Simulation summary

crystal & case & theory & result \\
\hline
intermediate in the aqueous cleavage of the Si-O bond of Si(OH)2-O in the ring Si(OH)2O(SiH2O)2 (a cluster model of strained SiO2) by H2F3⁻ & 3 further explicit waters, etchant at 1 mol/L, associative path; at this point: adduct & ωB97M-V/SMD//B3LYP-D4 & Si-O Wiberg bond order (bond to the leaving group) 0.63; IAO-derived charge of the silicon center 1.90 e; intrinsic atomic orbital (IAO) charge of the departing oxygen -1.01 e; Wiberg bond order (WBO) of the new silicon–fluorine bond 0.48 \\
fourth intermediate in the aqueous cleavage of the Si-O bond of SiF3-OAl(OH)3⁻ (a cluster model of a silicate of Al) by HF with H3O⁺ & 3 further explicit waters, etchant at 1 mol/L, its parts already together, associative path; at this point: adduct & ωB97M-V/SMD//B3LYP-D4 & Si-O Wiberg bond order (bond to the leaving group) 0.45; IAO-derived charge of the silicon center 1.97 e; intrinsic atomic orbital (IAO) charge of the departing oxygen -0.85 e \\